Simulation summary

monoclinic CuGaTeSe (Cc), p-type conduction by r2SCAN+SOC (remark: The undoped crystal's own electrons and holes change the coefficient by 10 μV/K or more up to 10¹⁹ per cm³ at 900 K, and the second set's often at heavier doping and lower temperature too. Those values hang on the gap, and on giving electrons and holes the same relaxation time. r2SCAN usually makes a gap too narrow. HSE06 gives these bands a gap of 1.26 eV) -> maximum PF/τ at room temperature 7.6 ×10¹⁰ W/(m K² s), maximum PF/τ at 600 K 28 ×10¹⁰ W/(m K² s), maximum PF/τ at 900 K 52 ×10¹⁰ W/(m K² s)